First-principles data

We ran r²SCAN on HSE06 geometries on a V(Si) center in α-quartz SiO2 (P3_221) (charge -1, spin 1/2, about C1 symmetry, nucleus: O with 2 Si at 1.61 Å, 2.5 Å from the atom with the most spin) (remark: this charge is never the stable one; in a test radical the isotropic part was over 25% off the all-electron value) and found that its ¹⁷O A_iso is -20.2 MHz and its ¹⁷O anisotropic HFCC A_aniso (A∥ = A_iso + 2A_aniso) is -8.78 MHz.
When Ni on Hf's site in monoclinic HfO2 (P21/c) (charge 0, spin 1, about C1 symmetry, nucleus: O with 1 Ni at 1.86 Å and 2 Hf at 2.05 to 2.12 Å, 1.86 Å from the atom with the most spin) is calculated with r²SCAN on HSE06 geometries (remark: the ground state is unsure; in a test radical the isotropic part was over 25% off the all-electron value), the ¹⁷O A_iso is -4.11 MHz and the ¹⁷O anisotropic HFCC A_aniso (A∥ = A_iso + 2A_aniso) is 2.23 MHz.